Calculated properties

gaseous NbF2I3 / ωB97X-D3(BJ) / dipole moment: 0.00 D
magnesium oxide, Vac(Mg)–Ti(Mg) center, in the q = 0 charge state / r²SCAN / Bader charge of Mg (one atom 4.3 Å from the defect's centre): 1.67 e